Simulation summary

Hf0.5Zr0.5O2 in the tetragonal P42/nmc phase with 6.25% calcium and 6.25% tungsten substitution on the cation sublattice, stress-free, one quasi-random Hf14Zr14Ca2W2O64 cell; HSE06 hybrid DFT (remark: not checked against measurements; the tetragonal cell is distorted, and is tetragonal only on average); shortest pseudocubic lattice parameter: 5.086 Å; intermediate pseudocubic lattice constant: 5.090 Å; longest cell edge in the pseudocubic setting: 5.269 Å
P21/c monoclinic Hf0.5Zr0.5O2 with 12.5% Gd and 6.25% Ce cation-site substitution and 3.12% compensating O-site vacancies, stress-free, one quasi-random Hf13Zr13Gd4Ce2O62 cell; HSE06 hybrid DFT (remark: not checked against measurements); shortest pseudocubic lattice parameter: 5.215 Å; intermediate pseudocubic lattice constant: 5.236 Å; longest cell edge in the pseudocubic setting: 5.371 Å
antipolar o-HfO2 (Pbca) with 9.38% Ba cation substitution compensated by 4.69% vacancies on the O sublattice, stress-free, one quasi-random Hf29Ba3O61 cell; DFT-LDA (remark: not checked against measurements); shortest pseudocubic lattice parameter: 4.988 Å; intermediate pseudocubic lattice constant: 5.093 Å; longest cell edge in the pseudocubic setting: 5.224 Å
monoclinic HfO2, space group P21/c, doped with aluminum (12.5% of cation sites) and containing 3.12% compensating oxygen vacancies, clamped to the polar phase's (111) plane at +2% biaxial strain, in its own lowest orientation, one quasi-random Hf28Al4O62 cell; r²SCAN+rVV10 (remark: not checked against measurements; the monoclinic phase is strongly distorted); shortest pseudocubic lattice parameter: 5.050 Å; intermediate pseudocubic lattice constant: 5.136 Å; longest cell edge in the pseudocubic setting: 5.429 Å
Si-substituted Pca2₁ Hf0.5Zr0.5O2, 6.25% of cation sites, clamped to the polar phase's (001) plane at +1% biaxial strain, in its own lowest orientation, one quasi-random Hf15Zr15Si2O64 cell; DFT-LDA (remark: not checked against measurements); shortest pseudocubic lattice parameter: 4.951 Å; intermediate pseudocubic lattice constant: 5.029 Å; longest cell edge in the pseudocubic setting: 5.279 Å
tetragonal (P42/nmc) Hf0.5Zr0.5O2:Be with Be at a cation-site fraction of 3.12% and compensating V_O at an O-site fraction of 1.56%, clamped to the polar phase's (001) plane at -2% biaxial strain, in its own lowest orientation, one quasi-random Zr16Hf15BeO63 cell; DFT-LDA (remark: not checked against measurements); shortest pseudocubic lattice parameter: 4.895 Å; intermediate pseudocubic lattice constant: 5.051 Å; longest cell edge in the pseudocubic setting: 5.087 Å
calcium-doped monoclinic HfO2, S.G. P21/c, 3.12% cation-site doping, O-site vacancies 1.56% compensating and 1.56% uncompensated, stress-free, one quasi-random Hf31CaO62 cell; DFT-LDA (remark: not checked against measurements); shortest pseudocubic lattice parameter: 5.055 Å; intermediate pseudocubic lattice constant: 5.142 Å; longest cell edge in the pseudocubic setting: 5.221 Å
m-HfO2 (space group P21/c) with uncompensated oxygen vacancies at 1.56% of oxygen sites, clamped to the polar phase's (111) plane at -2% biaxial strain, in its own lowest orientation, Hf32O63 cell; DFT (PBEsol) (remark: not checked against measurements; the monoclinic phase is strongly distorted); shortest pseudocubic lattice parameter: 5.014 Å; intermediate pseudocubic lattice constant: 5.144 Å; longest cell edge in the pseudocubic setting: 5.333 Å
antipolar orthorhombic Pbca Hf0.5Zr0.5O2 with cation fractions of 6.25% gadolinium and 6.25% tantalum, stress-free, one quasi-random Hf14Zr14Gd2Ta2O64 cell; r²SCAN+rVV10 (remark: not checked against measurements); shortest pseudocubic lattice parameter: 5.028 Å; intermediate pseudocubic lattice constant: 5.081 Å; longest cell edge in the pseudocubic setting: 5.247 Å
Pca2₁ Hf0.5Zr0.5O2 with 6.25% Y on cation sites, compensated by vacancies on 1.56% of O sites, clamped to the polar phase's (111) plane at 0% biaxial strain, in its own lowest orientation, one quasi-random Hf15Zr15Y2O63 cell; r²SCAN+rVV10 (remark: not checked against measurements); shortest pseudocubic lattice parameter: 5.057 Å; intermediate pseudocubic lattice constant: 5.097 Å; longest cell edge in the pseudocubic setting: 5.256 Å
antipolar orthorhombic Pbca ZrO2 with a cerium cation fraction of 12.5%, stress-free, one quasi-random Zr28Ce4O64 cell; DFT-LDA; shortest pseudocubic lattice parameter: 5.046 Å; intermediate pseudocubic lattice constant: 5.085 Å; longest cell edge in the pseudocubic setting: 5.241 Å
Pbcn-phase Hf0.5Zr0.5O2 with Lu and Nb substituting 12.5% and 12.5% of the cations, respectively, stress-free, one quasi-random Hf12Zr12Lu4Nb4O64 cell; DFT (PBEsol) (remark: not checked against measurements); shortest pseudocubic lattice parameter: 4.942 Å; intermediate pseudocubic lattice constant: 5.205 Å; longest cell edge in the pseudocubic setting: 5.714 Å
tetragonal (P42/nmc) HfO2 doped with La on 6.25% of the cation sites, with compensating vacancies on 1.56% and uncompensated vacancies on 3.12% of the O sites, stress-free, one quasi-random Hf30La2O61 cell; DFT (PBEsol) (remark: not checked against measurements; the tetragonal cell is distorted, and is tetragonal only on average); shortest pseudocubic lattice parameter: 5.100 Å; intermediate pseudocubic lattice constant: 5.104 Å; longest cell edge in the pseudocubic setting: 5.137 Å
monoclinic (P21/c) ZrO2 with Be on 6.25% of the cation sites and compensating vacancies on 3.12% of the O sites, stress-free, one quasi-random Zr30Be2O62 cell; DFT-LDA (remark: not checked against measurements); shortest pseudocubic lattice parameter: 5.101 Å; intermediate pseudocubic lattice constant: 5.136 Å; longest cell edge in the pseudocubic setting: 5.274 Å
tetragonal (P42/nmc) Hf0.5Zr0.5O2, stress-free, one quasi-random Hf16Zr16O64 cell; DFT-LDA; shortest pseudocubic lattice parameter: 5.017 Å; intermediate pseudocubic lattice constant: 5.017 Å; longest cell edge in the pseudocubic setting: 5.107 Å
antipolar orthorhombic Pbca ZrO2 with a silicon cation fraction of 6.25%, clamped to the polar phase's (111) plane at -1% biaxial strain, in its own lowest orientation, one quasi-random Zr30Si2O64 cell; DFT (PBEsol) (remark: not checked against measurements); shortest pseudocubic lattice parameter: 5.004 Å; intermediate pseudocubic lattice constant: 5.042 Å; longest cell edge in the pseudocubic setting: 5.209 Å
Pca2₁ HfO2 with 3.12% Sr on cation sites, compensated by vacancies on 1.56% of O sites, clamped to the polar phase's (001) plane at 0% biaxial strain, in its own lowest orientation, one quasi-random Hf31SrO63 cell; r²SCAN+rVV10 (remark: not checked against measurements); shortest pseudocubic lattice parameter: 5.022 Å; intermediate pseudocubic lattice constant: 5.067 Å; longest cell edge in the pseudocubic setting: 5.243 Å
P21/c monoclinic ZrO2 with 6.25% Y and 3.12% Ce cation-site substitution and 1.56% compensating O-site vacancies, stress-free, one quasi-random Zr29Y2CeO63 cell; DFT-LDA; shortest pseudocubic lattice parameter: 5.114 Å; intermediate pseudocubic lattice constant: 5.195 Å; longest cell edge in the pseudocubic setting: 5.258 Å
P21/c monoclinic ZrO2 with 6.25% La and 6.25% Ga cation-site substitution and 3.12% compensating O-site vacancies, stress-free, one quasi-random Zr28La2Ga2O62 cell; r2SCAN meta-GGA (remark: not checked against measurements); shortest pseudocubic lattice parameter: 5.166 Å; intermediate pseudocubic lattice constant: 5.225 Å; longest cell edge in the pseudocubic setting: 5.342 Å
monoclinic (P21/c) ZrO2 with Y on 6.25% of the cation sites and Nb on 6.25% of the cation sites, stress-free, one quasi-random Zr28Y2Nb2O64 cell; DFT (PBEsol) (remark: not checked against measurements); shortest pseudocubic lattice parameter: 5.134 Å; intermediate pseudocubic lattice constant: 5.216 Å; longest cell edge in the pseudocubic setting: 5.301 Å
tetragonal (P42/nmc) HfO2:Ba with Ba at a cation-site fraction of 6.25% and compensating V_O at an O-site fraction of 3.12%, clamped to the polar phase's (001) plane at 0% biaxial strain, in its own lowest orientation, one quasi-random Hf30Ba2O62 cell; DFT (PBEsol) (remark: not checked against measurements; the tetragonal cell is distorted, and is tetragonal only on average); shortest pseudocubic lattice parameter: 5.016 Å; intermediate pseudocubic lattice constant: 5.104 Å; longest cell edge in the pseudocubic setting: 5.273 Å
Ti-doped monoclinic HfO2 (P21/c) with 6.25% of cation sites substituted, clamped to the polar phase's (111) plane at +1% biaxial strain, in its own lowest orientation, one quasi-random Hf30Ti2O64 cell; DFT-LDA (remark: not checked against measurements; the monoclinic phase is strongly distorted); shortest pseudocubic lattice parameter: 5.004 Å; intermediate pseudocubic lattice constant: 5.113 Å; longest cell edge in the pseudocubic setting: 5.349 Å
antipolar o-ZrO2 (Pbca) with 6.25% Gd cation substitution compensated by 1.56% vacancies on the O sublattice, clamped to the polar phase's (001) plane at -3% biaxial strain, in its own lowest orientation, one quasi-random Zr30Gd2O63 cell; DFT (PBEsol) (remark: not checked against measurements); shortest pseudocubic lattice parameter: 4.924 Å; intermediate pseudocubic lattice constant: 5.104 Å; longest cell edge in the pseudocubic setting: 5.315 Å
antipolar o-Hf0.5Zr0.5O2 (Pbca) with 6.25% Gd cation substitution compensated by 1.56% vacancies on the O sublattice, clamped to the polar phase's (001) plane at 0% biaxial strain, in its own lowest orientation, one quasi-random Hf15Zr15Gd2O63 cell; r²SCAN+rVV10 (remark: not checked against measurements); shortest pseudocubic lattice parameter: 5.058 Å; intermediate pseudocubic lattice constant: 5.084 Å; longest cell edge in the pseudocubic setting: 5.269 Å